Task: estimate the ωB97M-V/SMD//B3LYP-D4 result for the aqueous cleavage of the W-O bond of WO2(OH)-OWO2OH (a cluster model of WO3) by F⁻ (3 further explicit waters, etchant at 1 mol/L, a path on which the metal first binds the new group) (remark: this method missed its lab check; the change with temperature is unreliable; rough, as its top isn't a saddle; the metal has fewer neighbors than in many solids, so may react far more easily than its film; the metal may hold too few waters; ωB97M-V's barriers on metals are below measured ones; forms with a further bridge, which can be much lower, were left out).
Answer: Gibbs energy barrier at 80 °C (largest rise from the reactants or any minimum reached first) 33.5 kJ/mol and log10 of the Eyring rate per bond in s⁻¹ (80 °C, 1 mol/L of etchant) 7.9